First-principles data

r2SCAN predicts that Zr3AuAl3 (space group Cmcm) (remark: metallic, and in good metals electrons carry most of the heat) has a bulk/shear modulus ratio of 1.95, a speed of longitudinal sound waves of 5.47 km s⁻¹, a v_t of 3.02 km s⁻¹, an average acoustic velocity of 3.37 km s⁻¹, a Debye temperature of 374 K and a minimal lattice thermal conductivity (k_min) of 0.89 W/(m K).
r2SCAN predicts that Ni2In-type europium dihydride has a bulk/shear modulus ratio of 1.58, a speed of longitudinal sound waves of 3.68 km s⁻¹, a v_t of 2.16 km s⁻¹, an average acoustic velocity of 2.39 km s⁻¹, a Debye temperature of 306 K and a minimal lattice thermal conductivity (k_min) of 0.82 W/(m K).
r²SCAN+rVV10 predicts that Sc3HfBi4 (space group Cmmm) (remark: metallic, and in good metals electrons carry most of the heat) has a bulk/shear modulus ratio of 1.77, a speed of longitudinal sound waves of 3.75 km s⁻¹, a v_t of 2.12 km s⁻¹, an average acoustic velocity of 2.36 km s⁻¹, a Debye temperature of 236 K and a minimal lattice thermal conductivity (k_min) of 0.50 W/(m K).
r2SCAN predicts that Ag2Al3 (space group Immm) (remark: metallic, and in good metals electrons carry most of the heat) has a bulk/shear modulus ratio of 3.50, a speed of longitudinal sound waves of 4.80 km s⁻¹, a v_t of 2.18 km s⁻¹, an average acoustic velocity of 2.46 km s⁻¹, a Debye temperature of 288 K and a minimal lattice thermal conductivity (k_min) of 0.79 W/(m K).
r²SCAN+rVV10 gives C10H6CaN4O4 (space group I41/amd) a bulk/shear modulus ratio of 3.04, a speed of longitudinal sound waves of 4.98 km s⁻¹, a v_t of 2.38 km s⁻¹, an average acoustic velocity of 2.68 km s⁻¹, a Debye temperature of 362 K and a minimal lattice thermal conductivity (k_min) of 1.1 W/(m K).
r²SCAN+rVV10 predicts that CrTeS4 (space group P2/m) has a bulk/shear modulus ratio of 1.41, a speed of longitudinal sound waves of 4.31 km s⁻¹, a v_t of 2.60 km s⁻¹, an average acoustic velocity of 2.88 km s⁻¹, a Debye temperature of 310 K and a minimal lattice thermal conductivity (k_min) of 0.69 W/(m K).
r²SCAN+rVV10 gives RhPS4 (space group P-1) a bulk/shear modulus ratio of 1.79, a speed of longitudinal sound waves of 3.37 km s⁻¹, a v_t of 1.91 km s⁻¹, an average acoustic velocity of 2.12 km s⁻¹, a Debye temperature of 227 K and a minimal lattice thermal conductivity (k_min) of 0.52 W/(m K).
r²SCAN+U predicts that Sr3FeRuO7 (space group I4mm) has a bulk/shear modulus ratio of 1.80, a speed of longitudinal sound waves of 6.24 km s⁻¹, a v_t of 3.53 km s⁻¹, an average acoustic velocity of 3.92 km s⁻¹, a Debye temperature of 495 K and a minimal lattice thermal conductivity (k_min) of 1.3 W/(m K).
r²SCAN+U predicts that h-LuFeO3 (space group P63cm) has a bulk/shear modulus ratio of 2.23, a speed of longitudinal sound waves of 6.09 km s⁻¹, a v_t of 3.23 km s⁻¹, an average acoustic velocity of 3.61 km s⁻¹, a Debye temperature of 469 K and a minimal lattice thermal conductivity (k_min) of 1.3 W/(m K).
r²SCAN+U gives Ba3MnSb2O9 (space group P-3m1) a bulk/shear modulus ratio of 1.70, a speed of longitudinal sound waves of 6.02 km s⁻¹, a v_t of 3.45 km s⁻¹, an average acoustic velocity of 3.84 km s⁻¹, a Debye temperature of 474 K and a minimal lattice thermal conductivity (k_min) of 1.2 W/(m K).
r2SCAN predicts that Sc4AlN3 (space group P63/mmc) (remark: metallic, and in good metals electrons carry most of the heat) has a bulk/shear modulus ratio of 1.32, a speed of longitudinal sound waves of 8.87 km s⁻¹, a v_t of 5.45 km s⁻¹, an average acoustic velocity of 6.01 km s⁻¹, a Debye temperature of 747 K and a minimal lattice thermal conductivity (k_min) of 1.9 W/(m K).
r2SCAN predicts that Y2AgP2O (space group C2/m) has a bulk/shear modulus ratio of 2.57, a speed of longitudinal sound waves of 5.17 km s⁻¹, a v_t of 2.62 km s⁻¹, an average acoustic velocity of 2.93 km s⁻¹, a Debye temperature of 329 K and a minimal lattice thermal conductivity (k_min) of 0.82 W/(m K).
r2SCAN predicts that ScZr4Ru5 (space group P4/mmm) (remark: metallic, and in good metals electrons carry most of the heat) has a bulk/shear modulus ratio of 2.09, a speed of longitudinal sound waves of 5.80 km s⁻¹, a v_t of 3.14 km s⁻¹, an average acoustic velocity of 3.50 km s⁻¹, a Debye temperature of 404 K and a minimal lattice thermal conductivity (k_min) of 1.0 W/(m K).
r2SCAN predicts that Y2ScPtAu2In3 (space group Amm2) (remark: metallic, and in good metals electrons carry most of the heat) has a bulk/shear modulus ratio of 2.39, a speed of longitudinal sound waves of 4.01 km s⁻¹, a v_t of 2.08 km s⁻¹, an average acoustic velocity of 2.33 km s⁻¹, a Debye temperature of 249 K and a minimal lattice thermal conductivity (k_min) of 0.59 W/(m K).
r2SCAN gives YRh4ZnIn2 (space group P4/mmm) (remark: metallic, and in good metals electrons carry most of the heat) a bulk/shear modulus ratio of 2.21, a speed of longitudinal sound waves of 5.02 km s⁻¹, a v_t of 2.67 km s⁻¹, an average acoustic velocity of 2.98 km s⁻¹, a Debye temperature of 349 K and a minimal lattice thermal conductivity (k_min) of 0.89 W/(m K).
r2SCAN predicts that Sc8SbTe3 (space group Pm) (remark: metallic, and in good metals electrons carry most of the heat) has a bulk/shear modulus ratio of 1.65, a speed of longitudinal sound waves of 5.13 km s⁻¹, a v_t of 2.97 km s⁻¹, an average acoustic velocity of 3.30 km s⁻¹, a Debye temperature of 341 K and a minimal lattice thermal conductivity (k_min) of 0.74 W/(m K).
r2SCAN gives La3OsO7 (space group Cmcm) a bulk/shear modulus ratio of 1.93, a speed of longitudinal sound waves of 5.39 km s⁻¹, a v_t of 2.98 km s⁻¹, an average acoustic velocity of 3.32 km s⁻¹, a Debye temperature of 405 K and a minimal lattice thermal conductivity (k_min) of 1.1 W/(m K).
r2SCAN gives Au2SnAs (space group R-3m) (remark: metallic, and in good metals electrons carry most of the heat) a bulk/shear modulus ratio of 4.67, a speed of longitudinal sound waves of 3.26 km s⁻¹, a v_t of 1.33 km s⁻¹, an average acoustic velocity of 1.51 km s⁻¹, a Debye temperature of 162 K and a minimal lattice thermal conductivity (k_min) of 0.43 W/(m K).
r²SCAN+rVV10 predicts that InAlSb2 (space group I-42d) has a bulk/shear modulus ratio of 1.91, a speed of longitudinal sound waves of 4.18 km s⁻¹, a v_t of 2.32 km s⁻¹, an average acoustic velocity of 2.58 km s⁻¹, a Debye temperature of 243 K and a minimal lattice thermal conductivity (k_min) of 0.49 W/(m K).
r2SCAN predicts that Y2ZrAs3 (space group I4/mmm) (remark: metallic, and in good metals electrons carry most of the heat) has a bulk/shear modulus ratio of 1.48, a speed of longitudinal sound waves of 5.50 km s⁻¹, a v_t of 3.28 km s⁻¹, an average acoustic velocity of 3.63 km s⁻¹, a Debye temperature of 380 K and a minimal lattice thermal conductivity (k_min) of 0.83 W/(m K).
r2SCAN gives GdRh3Si2 (space group P6/mmm) (remark: metallic, and in good metals electrons carry most of the heat) a bulk/shear modulus ratio of 1.74, a speed of longitudinal sound waves of 6.06 km s⁻¹, a v_t of 3.46 km s⁻¹, an average acoustic velocity of 3.84 km s⁻¹, a Debye temperature of 454 K and a minimal lattice thermal conductivity (k_min) of 1.1 W/(m K).
r²SCAN+rVV10 predicts that Al2Te5 (space group I4/m) has a bulk/shear modulus ratio of 1.13, a speed of longitudinal sound waves of 3.14 km s⁻¹, a v_t of 2.00 km s⁻¹, an average acoustic velocity of 2.20 km s⁻¹, a Debye temperature of 207 K and a minimal lattice thermal conductivity (k_min) of 0.40 W/(m K).
r2SCAN predicts that BaTiV2O8 (space group P-3m1) has a bulk/shear modulus ratio of 2.11, a speed of longitudinal sound waves of 5.84 km s⁻¹, a v_t of 3.15 km s⁻¹, an average acoustic velocity of 3.51 km s⁻¹, a Debye temperature of 419 K and a minimal lattice thermal conductivity (k_min) of 1.1 W/(m K).
r²SCAN+rVV10 gives Ba4GeBr3 (space group P2/c) (remark: metallic, and in good metals electrons carry most of the heat) a bulk/shear modulus ratio of 1.95, a speed of longitudinal sound waves of 3.05 km s⁻¹, a v_t of 1.68 km s⁻¹, an average acoustic velocity of 1.88 km s⁻¹, a Debye temperature of 167 K and a minimal lattice thermal conductivity (k_min) of 0.32 W/(m K).